First-principles data

At the transition-state theory on r2SCAN+rVV10 level, tetrakis(dimethylamido)hafnium adsorbed on a full inhibitor layer of aniline (bound by aniline + OH* → C6H6N* + H2O; 2.7 per nm²), less one molecule per cell, on amorphous MoO3 slab with a surface OH density of 4.1 per nm², modeling the native oxide on molybdenum (1.46 nm² supercell, gas pressure 10 Pa) (remark: not checked against measurements; one patch of a glass that a learned potential made; with estimated vibrations) shows a log10(equilibrium coverage) of the molecularly adsorbed species at 250 °C, as a fraction of sites and with reactions neglected of -0.2.